DFT results

TaCl4 in C2/m, neutral Cl vacancy (site 1 of 3), 40-atom cell by r2SCAN+D3(BJ) => total spin moment per cell 1 μB, max. atomic spin moment m_s 0.192 μB
NbO-type tungsten mononitride, (110) face, slab thickness = 6.7 Å by r2SCAN+SOC => mean density of states in a window of roughly ±0.2 eV centred on E_F 0.553 states/eV per atom
YAu₂Al₂ in #139, (100) face, slab thickness = 6.1 Å by r2SCAN+D3(BJ) => mean density of states in a window of roughly ±0.2 eV centred on E_F 0.668 states/eV per atom
V₆Mo₂Mn in #12 by MACE-MPA-0 (machine-learned potential) (remark: without LO-TO splitting) => ω_max(Γ) 278 1/cm
KLaIn₂Cl₆ in #146 by GGA-PBEsol => calculated widest gap in the density of states around E_F 3.166 eV, calculated energy gap between occupied and unoccupied states 3.166 eV
MgRhNiIn in #216 by PET-OMat-S (machine-learned potential) => bulk elastic modulus 122 GPa
Zr₄CuGa in #97, neutral antisite Zr on the Ga sublattice (ZrGa), 24-atom supercell by r2SCAN+SOC => mean density of states in a window of roughly ±0.4 eV centred on E_F 0.939 states/eV per atom
Sr₂Pt₄CuAl₃ in #115, neutral Al vacancy defect (VAl) (4-fold site), 30-atom supercell by MS0 => mean density of states in a window of roughly ±0.4 eV centred on E_F 0.398 states/eV per atom
ScRhCuSi₂ in #119 by r²SCAN => unit-cell edge length a 3.863 angstrom, lattice parameter c 10.02 angstrom
BaLa₂Se₃ in #164, (101̄0) face, slab thickness = 15.0 Å by r2SCAN+rVV10 => γ_surf 1.3 J/m²
tricalcium aluminate in #139 by CAM-B3LYP => calculated widest gap in the density of states around E_F 7.526 eV, calculated energy gap between occupied and unoccupied states 7.526 eV
LaCoPoO₆ in #149, neutral La self-interstitial (Laᵢ), 27-atom supercell by r2SCAN+rVV10 => calculated energy gap between occupied and unoccupied states 0.000 eV
Y₃Pd₂ in #127, (100) face, slab thickness = 11.5 Å by HSE06 => work function φ 3.2 eV
ordered CdS₀.₈Te₀.₂ in #119, (100) face, slab thickness = 4.2 Å by GGA-PBEsol => conduction band minimum below the vacuum level 3.8 eV
MnPtS4 in P2/m by SCAN+rVV10 => total magnetic moment per atom 0.5 μB per atom
WAl₃ in #69 by r2SCAN+SOC => mean density of states in a window of roughly ±0.4 eV centred on E_F 0.618 states/eV per atom
TiSiSb, (100) film, about 9 Å thick (on the ordered crystal's own axes) by GGA-PBEsol => unit-cell edge length a 3.598 angstrom, b 8.106 angstrom, average distance from each atom to its closest neighbor 2.638 angstrom, thickness t measured between outermost atomic centres 7.423 angstrom
Mg3Sc3CuGe2 in P-62m by r²SCAN => mean density of states in a window of roughly ±0.2 eV centred on E_F 0.344 states/eV per atom
BaPtGaSn₂ in #107, Eu substituting for Ba (EuBa), 1 out of 5 by r²SCAN => ΔE_sub 0.2 eV
CuNiAl₃ in #63 by GGA-PBEsol => atomic volume 13 Å^3/atom
Ni4CuAg2 in Cmcm by r²SCAN => D_calc 9.677 g/cm^3, average distance from each atom to its closest neighbor 2.485 angstrom, unit-cell edge length a 3.685 angstrom, b 25.75 angstrom, lattice parameter c 3.719 angstrom, mean nearest-neighbour (NN) distance of copper for a coordination number of 12 2.677 angstrom
Cs5CuSb2 in R-3m, (11-20) surface, 9.5 Å film by LDA (remark: doubtful: the gap is so narrow that the bands may be crossed or inverted) => calculated bandgap 0.0 eV
Y3GaO in Cmcm, Si substituting for Ga, 1 in 6 by GGA-PBEsol => ΔE_sub -0.3 eV
Hf₅Si₃ in #193, Sb substituting for Hf (SbHf) (15-fold site), 1 out of 20 by OFR2 => mean density of states in a window of roughly ±0.4 eV centred on E_F 0.560 states/eV per atom